Simulation summary

Formula  Space group  Theory  avg. distance from O to its 3 NNs [Å]  avg. distance from S to its 3 NNs [Å]
HfSnS3O  Cm  r2SCAN  2.246  2.574
ZrTi3S7O  Cm  PBEsol  1.999  2.469